compound & space group & theory & result \\
\hline
K2Dy3O(BO3)3 & Cm & r2SCAN, of the electrons alone, at long wavelengths & optical index n 1.762; birefringence 0.068 \\
LiNbO3-type ReLiO3 & - & DFT-r2SCAN & V/N 10 A^3/atom \\
Zn4CuAsTe3 & P6_3mc & HSE06+D3 & V/N 24 A^3/atom \\
Hf3KP4 & R-3m & phonons alone in PBEsol, at 300 K & electronic mean free path ℓ at T = 300 K 5.1 nm \\